Simulation summary

With spin-polarised G₀W₀@HSE06 (with r2SCAN+U's spin-orbit coupling added), we obtain for Li4NbO5 (P-1) (start: HSE06) a CBM spin splitting (G0W0+SOC, HSE06 starting point) of 0.00 eV and an onset of unoccupied d states measured from E_C (G0W0+SOC, HSE06 starting point) of 3.63 eV.